When the (10-10) surface of Pb4S2SeTe (R-3m) (3.7 Å film) is calculated with SOGGA, the computed minimum direct energy gap is 0.604 eV.